1. Hf₅C₂N₃ (C2/m), P replacing N (P_N) (site 2 of 2), 1 in every 9 substituted: PBEsol (remark: doubtful: it includes the strain energy of another functional's geometry) substitution energy E_sub 3.38 eV
2. SnSi₂Ge₃ (P3m1), Bi replacing Si (Bi_Si) (site 2 of 2), 1 in every 8 substituted: vdW-DF2 (remark: doubtful: it includes the strain energy of another functional's geometry) substitution energy E_sub 0.72 eV
3. In₃GaAl₃As₇ (Cm), S replacing As (S_As) (site 3 of 7), 1 in every 21 substituted: PET-OMat-S (machine-learned potential) substitution energy E_sub -0.11 eV
4. chalcopyrite LiInTe₂, Sn replacing In (Sn_In), 1 in every 8 substituted: PBE (remark: doubtful: it includes the strain energy of another functional's geometry) substitution energy E_sub 1.09 eV
5. PtMoSe₃Te (P3m1), As replacing Te (As_Te), 1 in every 4 substituted: rev-vdW-DF2 substitution energy E_sub 0.34 eV
6. B1 HfN, B replacing N (B_N), 1 in every 16 substituted: r²SCAN (remark: doubtful) substitution energy E_sub 1.52 eV
7. ordered CoSi₀.₂₅Ge₀.₇₅ (R3), Bi replacing Si (Bi_Si), 1 in every 4 substituted: LDA (remark: doubtful: it includes the strain energy of another functional's geometry) substitution energy E_sub 3.62 eV
8. ordered Cd₀.₂₅Hg₀.₇₅Se (P-42m), Mg replacing Hg (Mg_Hg) (site 2 of 2), 1-in-12 doping, with -0.5% equibiaxial strain parallel to (001): r2SCAN+D3(BJ) (remark: doubtful: it includes the strain energy of another functional's geometry) substitution energy E_sub -2.40 eV
9. HfZrSi₂O₈ (I-4), Cl replacing O (Cl_O) (site 1 of 2), 1 in every 16 substituted: PW91 (remark: doubtful: it includes the strain energy of another functional's geometry) substitution energy E_sub 6.17 eV
10. Zn2SSe (P3m1), I substituting for Se (site 2 of 2), 1 in 8: LDA (remark: doubtful: it includes the strain energy of another functional's geometry) substitution energy E_sub 1.86 eV
11. ordered Hf₀.₅Zr₀.₅N (Pmma), C replacing N (C_N) (next to 4 Hf and 2 Zr), 1 in every 16 substituted: MACE-MPA-0 (machine-learned potential) substitution energy E_sub 1.44 eV
12. Ta6C2N (P312), O substituting for C (site 1 of 2), 1 in 6: SevenNet-0 (machine-learned potential) substitution energy E_sub -0.30 eV
13. ordered In₀.₅Ga₀.₅N (R3m), O replacing N (O_N) (next to 1 Ga and 3 In), 1 in every 14 substituted: MACE-MPA-0 (machine-learned potential) substitution energy E_sub -2.92 eV
14. Sn₂Si₃CGe₄ (Imm2), In replacing Si (In_Si) (site 3 of 3), 1 in every 9 substituted: r²SCAN (remark: doubtful: it includes the strain energy of another functional's geometry) substitution energy E_sub 0.49 eV
15. Sr₂ZrSnO₆ (I4/m), Bi replacing Sr (Bi_Sr), 1 in every 6 substituted: r²SCAN (remark: doubtful: it includes the strain energy of another functional's geometry) substitution energy E_sub 6.65 eV
16. MgCdZnO₃ (Imm2), Sb replacing Cd (Sb_Cd), 1 in every 5 substituted: PBE substitution energy E_sub 1.08 eV
17. HfSe₂ (P-3m1), As replacing Se (As_Se), 1-in-18 doping, with -0.75% equibiaxial strain parallel to (0001): MS2 (remark: doubtful: it includes the strain energy of another functional's geometry) substitution energy E_sub 2.16 eV
18. fluorite-type CoSi₂, Zn replacing Co (Zn_Co), 1 in every 8 substituted: PET-OMat-S (machine-learned potential) substitution energy E_sub 2.32 eV
19. SrPdPtAs₂ (Cmme), Ag replacing Pt (Ag_Pt), 1 in every 6 substituted: SevenNet-l3i5 (machine-learned potential) substitution energy E_sub 1.26 eV
20. GaAlO₃ (R3c), Pb replacing Al (Pb_Al), 1 in every 8 substituted: BLYP (remark: doubtful: it includes the strain energy of another functional's geometry) substitution energy E_sub 8.62 eV
21. SnReS4 (P-6m2), Se substituting for S (next to 3 Re), 1 in 16: r2SCAN+rVV10 (remark: doubtful: it includes the strain energy of another functional's geometry) substitution energy E_sub 0.13 eV
22. NaTh₃ (Pm-3m), Y replacing Na (Y_Na), 1 in every 8 substituted: PBEsol substitution energy E_sub -1.38 eV
23. YSc2AlN4 (P2/m), Zr substituting for Y, 1 in 4: PET-OMat-S (machine-learned potential) substitution energy E_sub -0.97 eV
24. ScTlS₂ (P6₃/mmc), Hg replacing Tl (Hg_Tl), 1 in every 8 substituted: rev-vdW-DF2 (remark: doubtful: it includes the strain energy of another functional's geometry) substitution energy E_sub 1.17 eV